DFT results

* W2P3 (C2/m): LDA (remark: doubtful: it includes the strain energy of another functional's geometry) formation energy -0.46 eV per atom
* Mo2Nb2O11 (R-3m, #166): r2SCAN+D3(BJ) formation energy -2.44 eV per atom
* Ag5F4Br (I4/m, #87): GGA-PBEsol formation energy -0.77 eV per atom
* CoLaGeN (P4/nmm, #129): r2SCAN+rVV10 formation energy -0.91 eV per atom
* La2Cu2Ga (Immm): r²SCAN formation energy -0.35 eV per atom
* C7NH3S (P1, #1): rVV10 formation energy -0.03 eV per atom
* Ni2SnSb (Pmmn): r2SCAN+rVV10 (remark: doubtful: it includes the strain energy of another functional's geometry) formation energy -0.29 eV per atom
* Zn2Hg2PbCdS6 (P1, #1): PET-OMAD-S+D3(BJ) (machine-learned potential) formation energy -0.50 eV per atom
* Ga5N3S3 (Pmm2, #25): PET-OMAD-S (machine-learned potential) formation energy -0.55 eV per atom
* magnesium monosulfide (P63mc, #186): PET-OMat-S (machine-learned potential) formation energy -1.42 eV per atom [experiment: MgS (Fm-3m): formation enthalpy = -84.39 kcal/mol (298 K)]
* RuZr5 (C2/m, #12): LDA (remark: doubtful: it includes the strain energy of another functional's geometry) formation energy -0.16 eV per atom
* ordered Ta0.5Nb1.5Ru3 (Amm2, #38): GGA-PBEsol formation energy -0.13 eV per atom
* TaMg2N3 (C2/m, #12): GGA-PBEsol formation energy -1.21 eV per atom
* Ge5SeS5 (P1): r²SCAN (remark: doubtful: it includes the strain energy of another functional's geometry) formation energy -0.16 eV per atom
* Al2Cu8PtCo3 (Pm, #6): r²SCAN (remark: doubtful: it includes the strain energy of another functional's geometry) formation energy -0.03 eV per atom
* Cr3Mo5N8 (P3m1, #156): MS-B86bl (remark: doubtful: it includes the strain energy of another functional's geometry) formation energy -0.24 eV per atom